DFT results

Crystal, Space group, Case, Method, Remark, Result
"aqueous conversion of [Sr(C3H2O4)(OH)(H2O)5]⁻ (roughly dodecahedral, singlet, ligand bound by 2 carboxyl O) to [Sr(C3H2O4)(OH)(H2O)4]⁻ (capped trigonal prismatic, singlet, ligand bound by 2 carboxyl O)", -, "balanced by liquid water; ligand, in any protonation state: malonate", PBE0-D3(BJ)/SMD//B3LYP-D4 with no outer waters, not checked against measurements, "standard Gibbs energy change (ΔG°, 25 °C) -8.9 kJ mol⁻¹"
monoclinic ZrO2, -, "pair made of a substitutional niobium impurity at the zirconium site and a substitutional silicon impurity at the zirconium site, net charge +1 e", r2SCAN, "such values missed their lab check, which had only other elements", "Zr 3d XPS binding energy shift from the pristine host (initial-state approximation, one atom 2.9 Å away from the defect center) 0.41 eV; Zr 3d XPS binding energy shift from the pristine host (initial-state approximation, one atom 4.0 Å away from the defect center) 0.40 eV; Zr 3d XPS binding energy shift from the pristine host (initial-state approximation, one atom 4.5 Å away from the defect center) 0.45 eV; Zr 3d XPS binding energy shift from the pristine host (initial-state approximation, one atom 4.7 Å away from the defect center) 0.06 eV"
O1 Zn1, -, "nitrogen at an interstitial site, q = +1, S = 2/2, without phonon–carrier scattering, orientational average", r2SCAN + T-matrix and Boltzmann transport, "this method missed its lab check on dopants that give free carriers; the defect's scattering is probably a little low; leaves out scattering by the defect's spin or reorientation; rough, as an atom is too loosely held to be harmonic", "lattice contribution to the thermal conductivity at 300 K with 1 × 10¹⁷ defects per cm³ 48.1 W/m-K; lattice thermal conductivity at 300 K for a defect concentration of 1 × 10¹⁸ cm⁻³ 47.9 W/m-K; κ_ph (T = 300 K, n_def = 1 × 10¹⁹ cm⁻³) 46.0 W/m-K; lattice thermal conductivity (LTC) with 1 × 10^20 defects/cm^3 at T = 300 K 35.7 W/m-K; lattice thermal conductivity (LTC) with 1 × 10^21 defects/cm^3 at T = 300 K 17.7 W/m-K"
amorphous In-Ga-Zn oxide (In:Ga:Zn = 4:1:1), -, "In atom (bonded to 5 O and 1 H; to 5 O without the defect; 1.95 Å from the defect) at an O vacancy with one H 2.6 Å away (charge -1; as H on metal; the missing O was bonded to 3 In and 1 Zn; the metals nearest to the vacant site are Ga at 1.7 Å, In at 1.7 Å, In at 2.5 Å, In at 2.9 Å and Zn at 3.2 Å)", HSE06 on r2SCAN geometries, "such values missed their lab check, which had only other elements; a learned potential made the glass; metals trap two of the electrons, and in HSE06 such forms are almost never as stable as charge +1", C_Q (e²qQ/h) of ¹¹⁵In 202 MHz
amorphous SiO2 with 4.1 OH/nm², -, "band of the O-H stretch of hydrogen-bonded OH bonded to Si (the lower in wavenumber of 2 such; one mode per cell) at the reacting site before the step O-H* + Si(nPr)(OMe)3 → O-Si(OMe)3* + C3H8, 1.5 nm² supercell", PBEsol, "not checked against measurements; one small patch, and a learned potential made the glass", IR band intensity per simulation cell (electric field along the surface normal) 0.1 km/mol
commensurately grown Si0.5Ge0.5 on the (001) surface of silicon, -, Ge atom (bonded to 1 Si at 2.40 Å and 2 Ge at 2.45 to 2.60 Å; 2.1 Å from the defect's centre; 4.9 Å into the Si0.5Ge0.5 from the interface) at a Ge vacancy (charge 0; 3.5 Å into the Si0.5Ge0.5 from the interface) in a stack, PBEsol ΔSCF on HSE06 geometries, atoms' shifts narrowly missed their lab check; one small model of the interface, "XPS binding-energy shift of Ge 2p from the same atom's defect-free value -0.23 eV; Ge 2p chemical shift due to initial-state effects, relative to the same atom in the defect-free system 0.05 eV; final-state contribution to the Ge 2p core-level shift relative to the same atom without the defect -0.28 eV"
clean amorphous Al2O3 surface, -, "surface Al atom (bonded to 5 O; 2.4 Å below the adsorbate-free surface's top heavy atom; one of 2 alike) beside intact adsorbed pyridine, coverage 0.90 × 10¹⁴ cm⁻²", PBEsol ΔSCF on r2SCAN+rVV10 geometries, "one small patch, and a learned potential made the glass; a bond of the surface opens", Al 2p3/2 BE shift from the substrate signal 0.13 eV
the reaction CH3CH2I* → CH3CHI* + H* on Ru(0001) precovered with 9.8 CO per nm², -, 1.02 nm² cell, r2SCAN+rVV10//rev-vdW-DF2, the same calculation in rev-vdW-DF2 missed its lab check on clean surfaces' barriers; further bonds break past the saddle, activation energy from the adsorbed reactant 1.20 eV
gaseous RhC22H38N4 in the saturated vapor over solid Rh2(C11H19N2)4 (C11H19N2 has SMILES CC(C)(C)c1cc(C(C)(C)C)[n-]n1), -, "molecular solid, space group: C2/c, formula units per primitive cell: 2", r2SCAN-D4//rev-vdW-DF2, "the same calculation in rev-vdW-DF2 missed its lab check on differences between like compounds; melting and decomposition are ignored; this method overstates metal-organics' vapor pressures, on average over tenfold", mole fraction at T(P_vap = 1 Torr) 5.3e-13
the gas-phase protolysis Ti(OH)3Cl + H2O → Ti(OH)4 + HCl, -, -, r2SCAN-D4//ωB97X-D3(BJ), the same calculation in ωB97M-V missed its lab check on activation energies; the saddle lies below the separated products, H(TS) − H(separated reactants) at 298 K on the singlet (S = 0) surface 5.8 kJ mol⁻¹
HfZrO4, Pc, "Al on Hf's site next to La on Hf's site, polar orthorhombic phase, Hf and Zr in alternate (001) planes, charge -1, spin 1/2, about C1 symmetry, nucleus: O with 1 Al at 1.88 Å, 1 Zr at 2.28 Å and 1 La at 2.60 Å, with the most spin", DD-PBE0 on HSE06 geometries, this charge is never the stable one, isotropic ¹⁷O hyperfine constant A_iso -54.0 MHz; ¹⁷O dipolar hyperfine coupling T (A∥ = a_iso + 2T) -94.6 MHz; ¹⁷O quadrupolar coupling constant C_Q -9.61 MHz; N↑ − N↓ in the atom's Voronoi cell 0.607 electrons
wurtzite AlN, P63mc, "Zr on Al's site next to a vacancy of N, charge -2", r2SCAN, the vacancy's electrons may be shared out unevenly, 3-atom average of the Al net atomic charge (Bader) at 3.3 Å from the defect center 2.39 e; 4-atom average of the N net atomic charge (Bader) at 3.3 Å from the defect center -2.42 e; 2-atom average of the N net atomic charge (Bader) at 3.6 Å from the defect center -2.42 e; 2-atom average of the N net atomic charge (Bader) at 3.8 Å from the defect center -2.40 e